[PBEsol (partly with r2SCAN force constants) + T-matrix and Boltzmann transport] 3C-silicon carbide (F-43m, No. 216), tin at the carbon position, neutral, defect concentration 1 × 10²⁰ cm⁻³ (remark: the same calculation in r2SCAN missed its lab check; may not be converged in the phonon mesh): relative reduction in κ_ph (300 K) = 66 %, additional thermal resistivity at 300 K = 4.0 m K/kW